Within r2SCAN meta-GGA, a Zn atom (bonded to 4 O; 3.86 Å from the defect) at interstitial H (charge +1; as a hydroxyl; nearest metals Zn at 2.4 Å, Zn at 2.5 Å, In at 2.7 Å, Ga at 3.5 Å and In at 3.6 Å) in low-density amorphous InGaZnO$_4$ (5.24 g/cm³) (remark: not checked against measurements; a learned potential made the glass; without the cell's charged background, about 0.2 eV higher per unit of positive charge; with the core hole its sign may differ) is found to have a Zn 1s binding energy shift in the initial-state approximation, relative to the Zn mean in the pristine film of -0.22 eV and an initial-state contribution to the Zn 1s binding energy shift, referenced to the same atom with no defect present of 0.15 eV.